Computed values

With r²SCAN+rVV10, we obtain for a (001)-oriented AgCuGa2Te2Se2 surface (C2) a surface energy of 0.59 J/m².
With DFT (r2SCAN), we obtain for a (110)-oriented MnNiAs surface (P4/nmm) a surface energy of 1.14 J/m².
With DFT (LDA), we obtain for a (001)-oriented Au2Be surface (I4/mmm) a surface energy of 1.12 J/m².
Calculations on a (210)-oriented Nb6InSb surface (Pm-3) with DFT-PBEsol yield a surface energy of 2.15 J/m².
With r²SCAN+U, we obtain for a (110)-oriented Tl2Ni2O7 surface (Imma) (treated as non-magnetic) (remark: may be polar) a surface energy of 1.20 J/m².
With DFT (r2SCAN), we obtain for a (023)-oriented NaTa3N5 surface (Cmcm) a surface energy of 1.21 J/m².
Calculations on a (100)-oriented OsIr3Al4 surface (Im-3m) with DFT (r2SCAN) yield a surface energy of 3.08 J/m².
Calculations on a (100)-oriented TiBi4 surface (P4/mcc) with r²SCAN+rVV10 yield a surface energy of 0.38 J/m².
With DFT (r2SCAN), we obtain for the (101) surface of Li2NiOsIr4 (Pmm2) (no spin) a surface energy of 2.22 J/m².
Calculations on a (01-12)-oriented K6Mg3As4S13 surface (R3c) with DFT (r2SCAN) (remark: may be polar) yield a surface energy of 0.38 J/m².
Calculations on a (110)-oriented RuTa2O6 surface (P42/mnm) with DFT (r2SCAN) yield a surface energy of 1.43 J/m².
Calculations on the (112) surface of Be2SiC2 (P-4m2) with DFT (r2SCAN) yield a surface energy of 1.96 J/m².
Calculations on a (114)-oriented SrCuB3As surface (I4/mmm) with DFT (r2SCAN) yield a surface energy of 1.13 J/m².
Calculations on the (310) surface of Mo2Pt (Cmcm) with DFT (r2SCAN) yield a surface energy of 2.45 J/m².
Calculations on the (012) surface of Au3Hg (Pmma) with DFT (r2SCAN) yield a surface energy of 0.63 J/m².
With r²SCAN+D4, we obtain for a (10-13)-oriented Pt6SbAsTe2 surface (P-6m2) a surface energy of 0.92 J/m².
Calculations on a (100)-oriented PdCu6Zn surface (Fm-3m) with DFT (r2SCAN) yield a surface energy of 1.64 J/m².
Calculations on a (331)-oriented Ru2FeSi surface (Fm-3m) with DFT (r2SCAN) yield a surface energy of 2.77 J/m².
Calculations on a (101)-oriented LiCoO2 surface (Pnma) (treated as non-magnetic) with DFT (r2SCAN) yield a surface energy of 1.17 J/m².
With DFT (r2SCAN), we obtain for a (100)-oriented MgGaF3 surface (Pm-3m) a surface energy of 0.34 J/m².
With DFT (r2SCAN), we obtain for the (011) surface of Pb4Sn2TaAsO13 (C2) a surface energy of 0.93 J/m².
Calculations on a (112)-oriented Ba4PtP2 surface (I-42d) with r²SCAN+rVV10 yield a surface energy of 0.69 J/m².
Calculations on a (010)-oriented TlNbSe3 surface (Cmc21) with r²SCAN+rVV10 yield a surface energy of 0.22 J/m².
Calculations on a (110)-oriented Dy6ZnTiO12 surface (Cm) with DFT (r2SCAN) (remark: may be polar) yield a surface energy of 1.38 J/m².